First-principles data

Calculations on a slab model of the orthorhombic Pca21 ZrO₂ (011) surface (free-standing, 6 cation layers) (polar axis: c, adsorbates: none) with r2SCAN+rVV10 (remark: not checked against measurements; includes the effect of the field from its faces' net charge; it may have no barrier to the lower form; only metastable) yield a slab energy in excess of the bulk crystal divided by the total area of both surfaces of 2.008 J m⁻², an excess energy over the monoclinic bulk crystal (space group P21/c) of 825.2 meV per cation and a ΔE above the lowest-energy configuration found for the same film of 198 meV per cation.

Calculations on a slab model of the orthorhombic Pca21 HfO₂ (011) surface (free-standing, 8 cation layers) (polar axis: c, adsorbates: none) with PBEsol on r2SCAN+rVV10 geometries (remark: not checked against measurements; includes the effect of the field from its faces' net charge; it may have no barrier to the lower form; only metastable) yield a slab energy in excess of the bulk crystal divided by the total area of both surfaces of 1.753 J m⁻² and an excess energy over the monoclinic bulk crystal (space group P21/c) of 568.0 meV per cation.